At the GGA-PBE level, AlInN2 in Pna2_1, #33 shows a ΔE relative to I-42d of -17.80 meV atom⁻¹.
At the PET-MAD-S 1.6 (machine-learned potential) level, CuAu-ordered CuInTe2 shows a ΔE relative to I-42d of 0.750 meV atom⁻¹.